Calculated properties

r2SCAN+rVV10 predicts that orthorhombic AuSn₂Bi in Cmcm has a compression modulus of 57 GPa. r2SCAN+rVV10 shifted to the HSE06 gap predicts that triclinic C₂₀H₁₂FeN₈Pd in P1̄ has a static refractive index n(0) of 1.95, an electronic part of the relative permittivity (εel) of 3.81, a refractive index at 589 nm of 2.05, a zero-frequency electronic birefringence Δn(0) of 0.426, a Δn(589 nm) of 0.544 and an Abbe number of 10. r2SCAN meta-GGA predicts that orthorhombic La₂Mg₄PtAg in Amm2 has an elastic stiffness C44 of 25.1 GPa, an elastic stiffness C55 of 28.8 GPa and an elastic stiffness C66 of 47.5 GPa. r2SCAN meta-GGA gives tetragonal Rb₃TlF₆ in I4/mmm a dNN(Tl–F) of 2.13 Å and a dNN(Rb–F) of 2.62 Å. r2SCAN meta-GGA predicts that Na3Pt4Ge4 in I-43m has a real relative permittivity (n² − k²) at 633 nm of 2.0 and an ε″(633 nm) of 12. r2SCAN meta-GGA predicts that monoclinic Cu₇Zn₃ in C2/m has a real relative permittivity (n² − k²) at 633 nm of -15 and an ε″(633 nm) of 2.8. r2SCAN+rVV10 gives monoclinic Ba₅GaBr₅ in C2/m a heat of formation of -1.8 eV/atom. r2SCAN meta-GGA gives tetragonal BaZnGa₃ in I4mm an unscreened plasma frequency of 5.52 eV, an rms band velocity at the Fermi level of 8.41 ×10⁵ m/s, a bulk resistivity × electron mean free path of 14.1 ×10⁻¹⁶ Ω m², an ωp,min of 4.33 eV, a maximum plasma frequency of 6.02 eV and a best-axis ρλ of 11.9 ×10⁻¹⁶ Ω m².